Computed values

formula & symmetry & method & volume [Å³ per atom] \\
\hline
LaInS2 & P63/mmc & r²SCAN+rVV10 & 28.5 \\